{"compound": "trigonal BaGeMoO₆", "space_group": "P312", "method": "PET-MAD-S 1.6 (machine-learned potential)", "G_VRH [GPa]": 37.33, "Hill-averaged Young's modulus [GPa]": 99.76, "elastic constant C11 [GPa]": 216.7, "elastic constant C12 [GPa]": 113.7, "elastic constant C13 [GPa]": 56.64, "elastic constant C33 [GPa]": 109.4}
{"compound": "monoclinic AuAgIn₃", "space_group": "C2", "method": "MACE-MPA-0 (machine-learned potential)", "G_VRH [GPa]": 7.02, "Hill-averaged Young's modulus [GPa]": 20.05, "polycrystalline Poisson's ratio ν (Hill average)": 0.427, "longitudinal acoustic velocity (polycrystalline average) [km/s]": 2.463, "transverse elastic wave velocity in the polycrystal [km/s]": 0.878, "Debye temperature derived from elastic moduli [K]": 103.4}
{"compound": "trigonal HgZnSe₂", "space_group": "P3m1", "method": "PBE", "remark": "doubtful", "G_VRH [GPa]": 13.19, "Hill-averaged Young's modulus [GPa]": 36.46, "elastic constant C11 [GPa]": 65.93, "elastic constant C12 [GPa]": 44.83, "elastic constant C13 [GPa]": 38.37, "elastic constant C33 [GPa]": 89.47}
{"compound": "rhombohedral NaYS₂ (sodium yttrium sulfide)", "space_group": "R-3m", "method": "PET-MAD-S 1.6 (machine-learned potential)", "G_VRH [GPa]": 34.09, "Hill-averaged Young's modulus [GPa]": 83.10, "elastic constant C11 [GPa]": 113.3, "elastic constant C12 [GPa]": 27.24, "elastic constant C13 [GPa]": 24.11, "elastic constant C33 [GPa]": 74.59}
{"compound": "MgCo3O4", "space_group": "Pm", "method": "rigid-ion Morse (force field)", "G_VRH [GPa]": 32.64, "Hill-averaged Young's modulus [GPa]": 89.61}
{"compound": "rhombohedral Sn₃Ge₃N₈", "space_group": "R3", "method": "PET-OMat-S (machine-learned potential)", "G_VRH [GPa]": 56.56, "Hill-averaged Young's modulus [GPa]": 147.1, "elastic constant C11 [GPa]": 203.8, "elastic constant C12 [GPa]": 73.43, "elastic constant C13 [GPa]": 73.09, "elastic constant C33 [GPa]": 262.9}
{"compound": "tetragonal Zr₂AuCuSi₄", "space_group": "P-4m2", "method": "PET-MAD-S 1.6 (machine-learned potential)", "G_VRH [GPa]": 76.29, "Hill-averaged Young's modulus [GPa]": 189.4, "elastic constant C11 [GPa]": 212.8, "elastic constant C12 [GPa]": 85.73, "elastic constant C13 [GPa]": 85.29, "elastic constant C33 [GPa]": 167.5}
{"compound": "MgCdAl4O8", "space_group": "F-43m", "method": "SevenNet-0 (machine-learned potential)", "G_VRH [GPa]": 67.44, "Hill-averaged Young's modulus [GPa]": 179.4, "elastic constant C11 [GPa]": 225.8, "elastic constant C12 [GPa]": 151.3, "elastic constant C44 [GPa]": 100.3}